Computed values

β-Si₃N₄ (0001) with surface densities of 6.0 nm⁻² for NH₂ and 6.0 nm⁻² for NH, N atom (in C2H9N2Si; bonded to 2 H and Si) of the adsorbed product of the step N-SiH(NMe2)2* + NH3 → N-SiH(NH2)(NMe2)* + HNMe2 (earlier: SiH(NMe2)3 binds at N-H and loses NMe2 as HNMe2), coverage = 0.67/nm2 by r2SCAN+rVV10 (remark: the product may have lower forms) -> bonded N–H distance 1.01 angstrom, bonded N–Si distance 1.71 angstrom, Δz above the uppermost heavy atom of the adsorbate-free surface 2.2 angstrom